Calculated properties

binary-encounter-Bethe (BEB) theory on G0W0 levels//ωB97X-D3(BJ) gives gaseous Ir(N2) (name: (dinitrogen)iridium) (remark: not checked against measurements) a total electron ionization (EI) cross-section maximum of 11.3 Å² and an electron energy at the ionization cross section maximum of 70 eV.
binary-encounter-Bethe (BEB) theory on Hartree-Fock orbitals with an ωB97M-V threshold gives gaseous CF2Br (name: bromodifluoromethyl radical) (remark: this method missed its lab check) a total electron ionization (EI) cross-section maximum of 6.89 Å².
binary-encounter-Bethe (BEB) theory on G0W0 levels//ωB97X-D3(BJ) predicts that gaseous AsO2Cl (name: chlorodioxoarsenic) (remark: this method missed its lab check) has a total electron ionization (EI) cross-section maximum of 9.08 Å².
binary-encounter-Bethe (BEB) theory on Hartree-Fock orbitals with an ωB97M-V threshold predicts that gaseous SbH2 (name: antimony dihydride) (remark: this method missed its lab check) has a total electron ionization (EI) cross-section maximum of 5.99 Å².
binary-encounter-Bethe (BEB) theory on G0W0 levels//ωB97X-D3(BJ) predicts that gaseous SnCl4(NMe3) (name: tetrachloro(trimethylamine)tin) (remark: this method missed its lab check) has a total electron ionization (EI) cross-section maximum of 28.4 Å².
binary-encounter-Bethe (BEB) theory on G0W0 levels//ωB97X-D3(BJ) predicts that gaseous SiCl(NH2)2 (name: diamidochlorosilicon) (remark: this method missed its lab check) has a total electron ionization (EI) cross-section maximum of 12.4 Å².
binary-encounter-Bethe (BEB) theory on Hartree-Fock orbitals with an ωB97M-V threshold predicts that gaseous SbHCl2 (name: dichlorohydridoantimony) (remark: this method missed its lab check) has a total electron ionization (EI) cross-section maximum of 10.8 Å².
binary-encounter-Bethe (BEB) theory on Hartree-Fock orbitals with an ωB97M-V threshold predicts that gaseous WOCl4(py) (name: tetrachlorooxo(pyridine)tungsten) (remark: not checked against measurements) has a total electron ionization (EI) cross-section maximum of 27.7 Å² and an electron energy at the ionization cross section maximum of 78 eV.